Computed values

| Compound | Case | Theory | Remark | CBM depth below vacuum [eV] |
|---|---|---|---|---|
| GeBi₂Se₂Te₂ | two-dimensional crystal | HSE06@PBE | doubtful | 5.49 |
| MoS₂ (moly disulfide) | two-dimensional crystal, uniaxial strain of -1.5% parallel to the shortest primitive vector | GGA-PBE | - | 4.20 |
| Pb2SSe | sheet, +2% uniaxial strain in its plane, at right angles to a shortest lattice vector | LDA | doubtful | 3.40 |
| WSTe | sheet | WC | doubtful | 3.08 |
| W2Se3S | sheet, +2% biaxial strain in its plane | HSE06 | doubtful | 3.86 |
| InSe (indium(II) selenide) | two-dimensional crystal, under an in-plane biaxial strain of +1.2% | vdW-DF-C09 | - | 4.47 |
| AsSbSe₃ | two-dimensional crystal | MS2 | doubtful | 4.54 |
| Bi₂Te₃ (dibismuth tritelluride) | two-dimensional crystal | PBE+D3 | - | 4.16 |
| InS (indium(II) sulfide) | two-dimensional crystal, under an in-plane biaxial strain of -1.5% | PBE0@PBE | - | 3.65 |
| SnS (stannous sulfide) | two-dimensional crystal, uniaxial strain of +0.8% parallel to the shortest primitive vector | GGA-PBEsol | - | 3.23 |
| SnO (tin(II) oxide) | two-dimensional crystal, under an in-plane biaxial strain of +2% | GGA-PBEsol | - | 2.62 |
| SnSeTe | two-dimensional crystal | r²SCAN | doubtful | 5.58 |
| GeS (germanium(II) sulfide) | two-dimensional crystal, under an in-plane biaxial strain of -2.4% | LDA | - | 3.98 |
| ScSbI₆ | two-dimensional crystal | GGA-PBEsol | - | 3.89 |
| MoCl₃ (molybdenum(III) chloride) | two-dimensional crystal, under an in-plane biaxial strain of +3.6% | GGA-PBEsol | - | 4.89 |
| PbSn₃S₂Se₂ | two-dimensional crystal, under an in-plane biaxial strain of -0.75% | GGA-PBEsol | doubtful | 3.39 |
| SnSe₂ (stannic selenide) | two-dimensional crystal | GGA-PBEsol | - | 5.38 |
| ZnMgAsCl | two-dimensional crystal, under an in-plane biaxial strain of +0.5% | PBEsol+D3(BJ) | doubtful | 4.32 |
| Tl₂ClI | two-dimensional crystal, under an in-plane biaxial strain of +6% | GGA-PBE | doubtful | 2.90 |
| BiSbN₂F₂ | two-dimensional crystal, at the lattice parameters of BiAsN₂F₂ | PBE+D3(BJ) | - | 4.46 |
| PbSb₂Te₄ | two-dimensional crystal | GGA-PBE | - | 4.39 |
| BO2N | sheet, +1% uniaxial strain in its plane, at right angles to a shortest lattice vector, other dimensions held | LDA | doubtful | 7.45 |
| SnSSe | sheet | GGA-PBEsol | - | 5.23 |
| In₄TeS₃ | two-dimensional crystal, under an in-plane biaxial strain of +3% | HSEsol | doubtful | 3.77 |
| GaIn₄AlTe₃Se₃ | two-dimensional crystal, under an in-plane biaxial strain of -1.5% | GGA-PBEsol | doubtful | 3.66 |
| MoSSe | two-dimensional crystal | GGA-PBE | doubtful | 3.72 |
| SnBiInTe4 | sheet, +1.5% biaxial strain in its plane | GGA-PBE | doubtful | 4.57 |
| Ga₄Se₃S | two-dimensional crystal | GGA-PBEsol | doubtful | 3.91 |
| HgMgBr₄ | two-dimensional crystal | GGA-PBE | - | 4.57 |
| PtSe2 | sheet, +4% uniaxial strain in its plane, at right angles to a shortest lattice vector | LDA | - | 4.69 |
| GeSe (germanium(II) selenide) | two-dimensional crystal, under an in-plane biaxial strain of -1% | GGA-PBEsol | - | 3.39 |
| BiSbS₃ | two-dimensional crystal | LDA | - | 5.27 |